Computed values

1. YPoSe (Cmcm): r2SCAN+rVV10 magnetic moment per atom 0.00 Bohr magnetons per atom